DFT results

diamond(100)-(2×1), with one H on each dimer atom, after adsorbing 2.0 O per nm², 1.01 nm² slab cell / r²SCAN+rVV10 (remark: a rebuilt layer, which a real surface needn't reach; from a provisional projection) / mean ICOHP of the intact back bonds to C before the modification (surface C bonded to 1 O of the added atoms): -10.40 eV / mean ICOHP of the intact back bonds to C after the modification (surface C bonded to 1 O of the added atoms): -10.47 eV
H-terminated 4H-SiC(0001) (one H per top Si atom) after adsorption of 4.1 HF per nm², 0.98 nm² slab cell / r²SCAN+rVV10 (remark: a rebuilt layer, which a real surface needn't reach; from a provisional projection; on the hexagonally stacked one of this polytype's two terraces) / mean ICOHP of the intact back bonds to C before the modification (surface Si bonded to 1 F of the added atoms): -7.02 eV / mean ICOHP of the intact back bonds to C after the modification (surface Si bonded to 1 F of the added atoms): -7.44 eV